With DFT (r2SCAN), we obtain for hexagonal NaNbO2 (P6_3/mmc, No. 194) (remark: without LO-TO splitting) a highest zone-center phonon of 698 cm⁻¹. With r2SCAN+U and HSE06, we obtain for triclinic V2OF5 (P1, No. 1) a largest longitudinal e of 0.50 C/m², a largest longitudinal d of 3.7 pC/N, a largest shear d of 5.6 pC/N, a size of hydrostatic d of 7.0 pC/N, a largest longitudinal g of 54.3 mV m/N and a largest thickness coupling k2 of 2.5 %. With HSE06 + spin-orbit coupling, we obtain for electron carriers in tetragonal Y2TiMoO8 (I-4, No. 82) a Seebeck coefficient at 600 K (doping 1e+18 per cm³) of -756 μV/K, a Seebeck coefficient at 600 K (doping 1e+19 per cm³) of -558 μV/K, a Seebeck coefficient at 600 K (doping 1e+20 per cm³) of -360 μV/K and a Seebeck coefficient at 600 K (doping 1e+21 per cm³) of -165 μV/K. Calculations on hexagonal MnTa4S8 (P6_3/mmc, No. 194) with DFT (r2SCAN) yield a rms displacement at 298 K (Mn, c) of 0.077 Å, a rms displacement at 298 K (Mn, perpendicular to c) of 0.097 Å, a rms displacement at 298 K (Ta, c) of 0.073 Å, a rms displacement at 298 K (Ta, perpendicular to c) of 0.062 Å, a rms displacement at 298 K (S, c) of 0.077 Å and a rms displacement at 298 K (S, perpendicular to c) of 0.072 Å.